Calculated properties

| Crystal | Space group | Method | Fe atomic magnetic moment μ(Fe) [μB] |
|---|---|---|---|
| Cu3FeCr8Se16 | P-4m2 | r²SCAN | -3.48 |